AlN(0001), with three F for every four top Al atoms, surface Al atom (bonded to H and 3 N; 1.9 Å below the adsorbate-free surface's top heavy atom) beside intact adsorbed SiH4, coverage 1.00 per nm² by r2SCAN ΔSCF on r2SCAN+rVV10 geometries (remark: its lab check passed, but had no case like this; the slab has an unscreened polarization field; a bond of the surface opens) → relaxation contribution to the Al 2p3/2 chemical shift with respect to the substrate peak 0.07 eV